Computed values

At the PBE level, hexagonal Ni6TiSi2 (space group #174) (at p = 9 GPa) shows a density of states within about 0.2 eV of the Fermi energy of 0.348 states/eV per atom.
At the PBE level, 4H-Ag (space group P63/mmc) (+1.5% uniaxial strain along [1-100], other dimensions held) shows a density of states within about 0.2 eV of the Fermi energy of 0.274 states/eV per atom and a mean Fermi speed of 13.53 10⁵ m/s.
According to PBE, trigonal CSi3 (space group #156) has a density of states within about 0.2 eV of the Fermi energy of 0.211 states/eV per atom and a mean Fermi speed of 5.120 10⁵ m/s.
At the PBEsol level, cubic MgAg2 (space group #227) shows a density of states within about 0.2 eV of the Fermi energy of 0.398 states/eV per atom, an arithmetic mean of the Voigt and Reuss shear moduli of 29.83 GPa, an E_Hill of 80.08 GPa, an elastic stiffness coefficient c11 of 110.2 GPa, an elastic stiffness coefficient c12 of 71.76 GPa and an elastic stiffness coefficient c44 of 40.09 GPa.